Calculations on NiAs-type nickel(II) telluride (space group No. 194) (partner: MgO(001)) with a learned potential, on a structure that it relaxed and DFT didn't yield a work of adhesion W_ad with MgO(001) from a machine-learning potential (structure relaxed with that potential, not DFT) of 0.26 J m-2, a W_ad/W_coh with MgO(001) (MLIP energies and geometry, not DFT-relaxed) of 0.25 and an interface energy with MgO(001) (MLIP, on an MLIP-relaxed structure without DFT relaxation) of 1.45 J m-2.